{"compound": "Ga2SeS", "system": "sheet", "method": "vdW-DF", "remark": "doubtful", "ionization energy [eV]": 6.23}